When perovskite KZnF3 in Pm-3m (+1.2% biaxial strain in the (110) plane) is calculated with PET-OMat-S (machine-learned potential), the E(ε) − E(0) is 1.480 meV atom⁻¹ and the average of the two in-plane principal stresses (tension taken as positive) is 1.379 GPa.
We ran SevenNet-l3i5 (machine-learned potential) on rock-salt indium nitride (-2.4% (001) biaxial strain) and found that its E(ε) − E(0) is 14.08 meV atom⁻¹ and its average of the two in-plane principal stresses (tension taken as positive) is -7.621 GPa.
When Pt6AgAu in P4/mmm (+1.5% biaxial strain in the (001) plane) is calculated with GGA-PBEsol (remark: doubtful), the E(ε) − E(0) is 4.064 meV atom⁻¹.
We ran r²SCAN on Ru4Si3Ge in R3 (+2.4% uniaxial strain along [1-100], other dimensions held) and found that its E(ε) − E(0) is 8.472 meV atom⁻¹ and its uniaxial stress (+ tensile, − compressive) is 8.242 GPa.
When anti-ThCr2Si2-type Gd$_{2}$BiO$_{2}$ (strained +4.5% in shear between [001] and [100]) is calculated with PET-OMat-S (machine-learned potential), the E(ε) − E(0) is 3.220 meV atom⁻¹ and the σ$_{shear}$ is 1.062 GPa.
We ran PET-OMat-S (machine-learned potential) on YGe$_{2}$ in I4$_{1}$/amd (+2% equibiaxial strain in (001), other strain components zero) and found that its E(ε) − E(0) is 8.571 meV atom⁻¹ and its average of the two in-plane principal stresses (tension taken as positive) is 3.012 GPa.
When MnPd5Si in P4/mmm (+3.6% biaxial strain in the (001) plane, other dimensions held) is calculated with MACE-MPA-0 (machine-learned potential), the E(ε) − E(0) is 37.04 meV atom⁻¹ and the average of the two in-plane principal stresses (tension taken as positive) is 9.768 GPa.
We ran CHGNet 0.3.0+D3(BJ) (machine-learned potential) on CdGa$_{4}$As$_{4}$Se in R3m (uniaxially strained by +1% along [11-20]) and found that its E(ε) − E(0) is 0.199 meV atom⁻¹ and its uniaxial stress (+ tensile, − compressive) is 0.228 GPa.
When W$_{4}$Se$_{5}$Te$_{3}$ in P3m1 (+2% equibiaxial strain in (0001), other strain components zero) is calculated with PET-OMat-S+D3(BJ) (machine-learned potential), the E(ε) − E(0) is 10.72 meV atom⁻¹ and the average of the two in-plane principal stresses (tension taken as positive) is 3.782 GPa.
We ran PET-OMat-S (machine-learned potential) on BiNbO4 in P-1 (+1% biaxial strain in the (010) plane, other dimensions held) and found that its E(ε) − E(0) is 1.528 meV atom⁻¹ and its average of the two in-plane principal stresses (tension taken as positive) is 1.691 GPa.
When CrRu2MgZn in Pmmn (+2.25% biaxial strain in the (100) plane) is calculated with SevenNet-0 (machine-learned potential), the E(ε) − E(0) is 8.509 meV atom⁻¹ and the average of the two in-plane principal stresses (tension taken as positive) is 3.773 GPa.
We ran MACE-MPA-0 (machine-learned potential) on LuScTa2O8 in P2 (+1.5% biaxial strain in the (100) plane) and found that its E(ε) − E(0) is 3.601 meV atom⁻¹ and its average of the two in-plane principal stresses (tension taken as positive) is 3.141 GPa.
We ran PET-OMAD-S (machine-learned potential) on β-brass (CuZn) (+1.5% (111) biaxial strain) and found that its E(ε) − E(0) is 4.587 meV atom⁻¹ and its average of the two in-plane principal stresses (tension taken as positive) is 3.871 GPa.
When Pb$_{2}$Sn$_{2}$SeS$_{3}$ in Cmmm (uniaxially strained by +0.5% along [001]) is calculated with MACE-MPA-0 (machine-learned potential), the E(ε) − E(0) is 0.096 meV atom⁻¹ and the uniaxial stress (+ tensile, − compressive) is 0.225 GPa.
We ran GGA-PBEsol on YWAs$_{3}$ in P2$_{1}$/m (-1.5% (001) biaxial strain) and found that its E(ε) − E(0) is 2.268 meV atom⁻¹ and its average of the two in-plane principal stresses (tension taken as positive) is -0.766 GPa.
We ran CHGNet 0.3.0 (machine-learned potential) on ZrTi$_{2}$PdNi$_{3}$P$_{4}$ in Pm (+3% (001) biaxial strain) and found that its E(ε) − E(0) is 8.746 meV atom⁻¹ and its average of the two in-plane principal stresses (tension taken as positive) is 3.120 GPa.